DFT results

DFT-PBEsol gives Ca3SiS (Imma) a formation enthalpy of -1.0 eV/atom.
DFT (LDA) predicts that triclinic ordered Si₀.₂₅Ge₀.₇₅S₁.₅Se₀.₅ (P1, no. 1) (remark: doubtful: it includes the strain energy of another functional's geometry) has a formation enthalpy of -0.4 eV/atom.
vdW-DF-cx predicts that monoclinic Y₂Co₂RhPb (C2/m, no. 12) (remark: doubtful: it includes the strain energy of another functional's geometry) has a formation enthalpy of -0.3 eV/atom.
MACE-MPA-0 (machine-learned potential) predicts that tetragonal YNbO4 (I41/a) has a formation enthalpy of -3.3 eV/atom.
DFT-r2SCAN predicts that Ba2Sn (I4/mmm) (remark: doubtful: it relaxed to a cell whose proportions differ from the given one's by over 8%) has a formation enthalpy of -0.5 eV/atom.
DFT-PBEsol predicts that orthorhombic Hf₆Mn₃Ni₂Ir (Immm, no. 71) has a formation enthalpy of -0.4 eV/atom.
SCAN+rVV10 predicts that VSn2Se4Te2 (C2/m) (remark: not the ground state) has a formation enthalpy of -0.3 eV/atom.
OFR2 predicts that orthorhombic Ta₂WNbC₄ (Cmmm, no. 65) (remark: doubtful: it includes the strain energy of another functional's geometry) has a formation enthalpy of -0.5 eV/atom.
DFT-r2SCAN predicts that tetragonal Ti₄Mo (I4/m, no. 87) has a formation enthalpy of 0.0 eV/atom.
MS1 gives tetragonal ordered Ta₀.₈Nb₀.₂W (P4/mmm, no. 123) a formation enthalpy of -0.1 eV/atom.
LAK predicts that Sn3Si5 (Cm) has a formation enthalpy of 0.2 eV/atom.
AM05 gives tetragonal SrIrFeB₂ (I4̄m2, no. 119) (remark: doubtful: it includes the strain energy of another functional's geometry) a formation enthalpy of -0.3 eV/atom.
optB86b-vdW predicts that LaYRu2Si2 (P4mm) has a formation enthalpy of -0.8 eV/atom.
DFT-r2SCAN predicts that YInSi2O7 (C2) has a formation enthalpy of -3.0 eV/atom.
DFT-r2SCAN gives K2ZrTaO6 (Fm-3m) a formation enthalpy of -2.8 eV/atom.
vdW-DF2 predicts that monoclinic Hf₂ZrS₆ (Cm, no. 8) (remark: doubtful: it includes the strain energy of another functional's geometry) has a formation enthalpy of -1.8 eV/atom.